DFT results

additional iridium atom in the amorphous Si2N2O matrix, charge +2, mean over cells' lowest sites by r2SCAN (remark: this method missed its lab check; a learned potential made the glass; the guest binds to a flaw of the glass in some cells) -> distance from Ir to its nearest atom 1.98 Å